First-principles data

| compound | space group | functional | result |
|---|---|---|---|
| CsPb2PuO6 | R3, No. 146 | r2SCAN | hole mass (in the ab plane) 2.2 m_e; hole mass (along c) 1.4 m_e |
| Cs2Li2SiS4 | P-1 | r²SCAN+rVV10 | hole mass (at 18° from the normal to the bc plane) 1.5 m_e; hole mass (at 10° from [01−1]) 3.1 m_e; hole mass (at 28° from [1−1−1]) 14 m_e |
| CsIn2Sn2Br7 | Imm2, No. 44 | r²SCAN+rVV10 | hole mass (along a) 0.19 m_e; hole mass (along c) 1.3 m_e |
| RbNa2AgBr4 | Cmcm, No. 63 | r²SCAN+rVV10 | hole mass (along c) 1.2 m_e; hole mass (along a) 2.5 m_e; hole mass (along b) 30 m_e |
| K2ZrSe3 | Cmcm | r²SCAN+rVV10 | hole mass (along c) 0.34 m_e; hole mass (along b) 0.74 m_e; hole mass (along a) 12 m_e |
| MnTiO3 | C2/m, No. 12 | r²SCAN+U | hole mass (along b) 3.1 m_e; hole mass (at 17° from a) 8.9 m_e; hole mass (at 17° from the normal to the ab plane) 21 m_e |
| Cs2SrP4O12 | I-4, No. 82 | r2SCAN | hole mass (in the ab plane) 36 m_e; hole mass (along c) 18 m_e |
| fergusonite LuNbO4 | C2/c, No. 15 | r2SCAN | hole mass (at 16° from the normal to the bc plane) 1.3 m_e; hole mass (at 16° from c) 2.9 m_e; hole mass (along b) 8.2 m_e |
| Li7FeO5F | P1 | r²SCAN+U | hole mass (at 3° from the normal to the bc plane) 4.4 m_e; hole mass (at 4° from b) 6.4 m_e; hole mass (at 3° from the normal to the ab plane) 40 m_e |
| Tl2U2S5 | Cmce, No. 64 | r²SCAN+rVV10 | hole mass (along b) 4.5 m_e; hole mass (along c) 4.8 m_e; hole mass (along a) 9.0 m_e |
| RbLuNiO3 | Cmcm, No. 63 | r²SCAN+U | hole mass (along c) 1.5 m_e; hole mass (along a) 6.8 m_e; hole mass (along b) 7.5 m_e |
| SrMn2AsP | I4mm, No. 107 | r2SCAN | hole mass (in the ab plane) 2.0 m_e; hole mass (along c) 0.50 m_e |
| C28H30N4O14S2 | P-1, No. 2 | r²SCAN+rVV10 | hole mass (at 7° from [110]) 19 m_e; hole mass (at 19° from c) 34 m_e |
| Cs2SrMgF6 | P4/mmm, No. 123 | r2SCAN | hole mass (in the ab plane) 16 m_e |
| HgPdTeO6 | P-31c | r2SCAN | hole mass (in the ab plane) 3.2 m_e; hole mass (along c) 2.3 m_e |
| RbCdPdF6 | Imma, No. 74 | r2SCAN | hole mass (along b) 1.9 m_e; hole mass (along c) 6.1 m_e; hole mass (along a) 13 m_e |
| ScGaBr4 | C2/m, No. 12 | r²SCAN+rVV10 | hole mass (at 8° from c) 0.30 m_e; hole mass (along b) 0.84 m_e; hole mass (at 8° from the normal to the bc plane) 1.9 m_e |
| Rb2TcI5Br | I4mm, No. 107 | r²SCAN+rVV10 | hole mass (in the ab plane) 0.74 m_e; hole mass (along c) 2.6 m_e |
| Cu3PSe4 | Pmn21 | r2SCAN | hole mass (along a) 0.35 m_e; hole mass (along b) 1.1 m_e; hole mass (along c) 1.4 m_e |
| PaSBr3 | C2/m, No. 12 | r²SCAN+rVV10 | hole mass (at 2° from a) 1.1 m_e; hole mass (along b) 2.4 m_e; hole mass (at 2° from the normal to the ab plane) 10 m_e |
| CuMg4O5 | C2/m | r2SCAN | hole mass (along b) 2.9 m_e; hole mass (at 4° from the normal to the ab plane) 15 m_e |
| EuBiO2I | P2_1/m, No. 11 | r2SCAN | hole mass (along b) 23 m_e |
| USbSe4 | C2/m, No. 12 | r²SCAN+rVV10 | hole mass (at 11° from the normal to the ab plane) 0.42 m_e; hole mass (along b) 0.86 m_e; hole mass (at 11° from a) 1.9 m_e |
| ZrO2 | C2/m | r2SCAN | hole mass (at 16° from [101]) 3.8 m_e; hole mass (along b) 6.7 m_e; hole mass (at 19° from [10−1]) 14 m_e |
| TlMoO2(PO4) | Fddd, No. 70 | r2SCAN | hole mass (along b) 4.3 m_e; hole mass (along a) 4.5 m_e; hole mass (along c) 9.0 m_e |
| P2N7H12Cl | P-1, No. 2 | r²SCAN+rVV10 | hole mass (at 16° from [110]) 2.1 m_e; hole mass (at 21° from [1−10]) 7.8 m_e; hole mass (at 5° from [011]) 11 m_e |
| C16H20O | P21 | r²SCAN+rVV10 | hole mass (along b) 0.97 m_e |
| Ba3(Te2O5)(TeO3)Br2 | Pnma, No. 62 | r2SCAN | hole mass (along b) 2.1 m_e; hole mass (along a) 46 m_e; hole mass (along c) 47 m_e |
| Rb2LiGaF6 | R-3m, No. 166 | r2SCAN | hole mass (in the ab plane) 8.5 m_e |
| Cs2MnRhS4 | C2/c, No. 15 | r²SCAN+rVV10 | hole mass (along b) 5.8 m_e; hole mass (at 6° from [101]) 7.0 m_e; hole mass (at 12° from [10−1]) 8.9 m_e |
| Tb7FeI12 | R-3, No. 148 | r²SCAN+rVV10 | hole mass (in the ab plane) 1.9 m_e; hole mass (along c) 1.5 m_e |
| C13H9NO4 | P-1 | r²SCAN+rVV10 | hole mass (at 4° from a) 1.5 m_e; hole mass (at 17° from c) 8.8 m_e; hole mass (at 9° from the normal to the ac plane) 42 m_e |